Crystal  Symmetry  System  Theory  Result
Pb4SeSnTe4  Imm2  (100) face, 4.6 Å thick film  GGA-PBE  mean distance to the nearest neighbour 2.982 Å; distance between the film's outermost nuclei 2.455 Å; shortest distance between two atoms 2.771 Å
SSe3Sn2  Pm  two-dimensional crystal, 3 ML  PBE+D3(BJ)  mean distance to the nearest neighbour 2.662 Å; height between the outermost atoms 15.20 Å; mean spacing of the layers 5.993 Å
AlAs2Ga2N  I-4m2  (100) face, 5.7 Å thick film  GGA-PBE  mean distance to the nearest neighbour 2.214 Å; distance between the film's outermost nuclei 4.605 Å; shortest distance between two atoms 1.959 Å
tetragonal InLiO2  -  (001) face, 4.6 Å thick film  GGA-PBEsol  mean distance to the nearest neighbour 2.148 Å; distance between the film's outermost nuclei 2.391 Å; shortest distance between two atoms 2.125 Å
In2Ga2Te3Se  -  sheet  GGA-PBEsol  mean distance to the nearest neighbour 2.650 Å; height between the outermost atoms 5.351 Å; lattice constant a 4.096 Å; lattice constant b 7.076 Å; mean distance from Se to its 3 nearest neighbours 2.645 Å; mean distance from Te to its 3 nearest neighbours 2.720 Å
Pd  -  (311) surface slab, thickness ~10 Å, Co replacing the outermost Pd atoms  GGA-PBEsol  mean distance to the nearest neighbour 2.565 Å; height between the outermost atoms 8.668 Å; distance from a replaced site to the nearest atom of the rest of the film 2.460 Å
CNbTa  P3m1  (11-20) face, 4.7 Å thick film  GGA-PBE  mean distance to the nearest neighbour 2.106 Å; distance between the film's outermost nuclei 3.003 Å; shortest distance between two atoms 2.073 Å
zinc blende CHf  -  (110) face, 8.9 Å thick film  GGA-PBE  mean distance to the nearest neighbour 2.127 Å; distance between the film's outermost nuclei 6.992 Å; shortest distance between two atoms 2.102 Å
BiBr4I2Sb  -  two-dimensional crystal  GGA-PBE  mean distance to the nearest neighbour 2.906 Å; height between the outermost atoms 3.772 Å; lattice constant a 7.510 Å; lattice constant b 12.78 Å; mean distance from I to its 2 nearest neighbours 3.072 Å; mean distance from Br to its 2 nearest neighbours 2.888 Å
Al4GaP5  R3m  (11-20) face, 5.8 Å thick film  GGA-PBE  mean distance to the nearest neighbour 2.354 Å; distance between the film's outermost nuclei 4.311 Å; shortest distance between two atoms 2.331 Å
AlAs  -  (110) film, about 12 Å thick, with Sb for the outermost As  GGA-PBE  mean distance to the nearest neighbour 2.489 Å; height between the outermost atoms 11.16 Å; distance from a replaced site to the nearest atom of the rest of the film 2.602 Å
fcc Al  -  (110) face, 11.4 Å thick film  GGA-PBEsol  mean distance to the nearest neighbour 2.802 Å; distance between the film's outermost nuclei 9.866 Å; shortest distance between two atoms 2.790 Å
MgZn4S5  R3m  (11-20) surface, 7.6 Å film  DFT-LDA  mean distance to the nearest neighbour 2.260 Å; distance between the film's outermost nuclei 6.282 Å; shortest distance between two atoms 2.224 Å
N2TaW  P-6m2  (11-20) face, 7.3 Å thick film  GGA-PBE  mean distance to the nearest neighbour 2.128 Å; distance between the film's outermost nuclei 5.716 Å; shortest distance between two atoms 2.040 Å
BaCuTeF  P4/nmm  (100) surface, 8.6 Å film  DFT-LDA  mean distance to the nearest neighbour 2.532 Å; distance between the film's outermost nuclei 6.918 Å; shortest distance between two atoms 2.502 Å
Ga4In2S5Se  Cm  two-dimensional crystal, 1 ML  r2SCAN+D3(BJ)  mean distance to the nearest neighbour 2.390 Å; height between the outermost atoms 5.148 Å; lattice constant a 3.699 Å; lattice constant b 19.22 Å
Mg3S4Zn  P4/mmm  (110) face, 12.7 Å thick film  DFT-LDA  mean distance to the nearest neighbour 2.484 Å; distance between the film's outermost nuclei 10.43 Å; shortest distance between two atoms 2.376 Å
RhTi  P-6m2  (11-20) face, 10.0 Å thick film  GGA-PBEsol  mean distance to the nearest neighbour 2.586 Å; distance between the film's outermost nuclei 8.613 Å; shortest distance between two atoms 2.537 Å
WGeSi  I4mm  (110) surface, 7.0 Å film  GGA-PBE  mean distance to the nearest neighbour 2.553 Å; distance between the film's outermost nuclei 5.114 Å; shortest distance between two atoms 2.500 Å
wurtzite SeZn  P63mc  (11-20) face, 6.0 Å thick film  GGA-PBEsol  mean distance to the nearest neighbour 2.388 Å; distance between the film's outermost nuclei 4.271 Å; shortest distance between two atoms 2.365 Å
YO  Fm-3m  (001) surface, 14.5 Å film  GGA-PBE  mean distance to the nearest neighbour 2.353 Å; distance between the film's outermost nuclei 12.10 Å; shortest distance between two atoms 2.270 Å
CN2Ti3  P-3m1  (10-10) face, 5.2 Å thick film  GGA-PBEsol  mean distance to the nearest neighbour 1.923 Å; distance between the film's outermost nuclei 3.981 Å; shortest distance between two atoms 1.892 Å
CoNi3Si2  P21/m  (010) face, 7.3 Å thick film  GGA-PBEsol  mean distance to the nearest neighbour 2.278 Å; distance between the film's outermost nuclei 5.616 Å; shortest distance between two atoms 2.234 Å
AsBrCd2  P3m1  (11-20) face, 4.4 Å thick film  GGA-PBEsol  mean distance to the nearest neighbour 2.551 Å; distance between the film's outermost nuclei 3.289 Å; shortest distance between two atoms 2.502 Å
SbSn  -  (100) surface slab, thickness ~15 Å, Si replacing the outermost Sn atoms  GGA-PBEsol  mean distance to the nearest neighbour 2.910 Å; height between the outermost atoms 11.89 Å; distance from a replaced site to the nearest atom of the rest of the film 2.761 Å
PdSe2  Pa-3  (001) face, 9.5 Å thick film  GGA-PBEsol  mean distance to the nearest neighbour 2.451 Å; distance between the film's outermost nuclei 7.707 Å; shortest distance between two atoms 2.387 Å
Cu5Ni  -  (010) surface slab, thickness ~11 Å, Au replacing the outermost Cu atoms  GGA-PBEsol  mean distance to the nearest neighbour 2.497 Å; height between the outermost atoms 9.441 Å; distance from a replaced site to the nearest atom of the rest of the film 2.691 Å
PbCl2  Fm-3m  (110) surface, 12.2 Å film  GGA-PBEsol  mean distance to the nearest neighbour 2.862 Å; distance between the film's outermost nuclei 9.814 Å; shortest distance between two atoms 2.784 Å
tetragonal MgO6Sr2W  -  (100) face, 5.6 Å thick film  GGA-PBEsol  mean distance to the nearest neighbour 1.951 Å; distance between the film's outermost nuclei 5.145 Å; shortest distance between two atoms 1.792 Å
Ba2N  R-3m  (11-20) face, 9.8 Å thick film  GGA-PBEsol  mean distance to the nearest neighbour 2.521 Å; distance between the film's outermost nuclei 8.226 Å; shortest distance between two atoms 2.455 Å
LiLu2Pt  Fm-3m  (110) face, 9.6 Å thick film  r²SCAN  mean distance to the nearest neighbour 2.905 Å; distance between the film's outermost nuclei 10.09 Å; shortest distance between two atoms 2.734 Å
TiAl  P-6m2  (11-20) surface, 7.2 Å film  GGA-PBE  mean distance to the nearest neighbour 2.747 Å; distance between the film's outermost nuclei 5.556 Å; shortest distance between two atoms 2.707 Å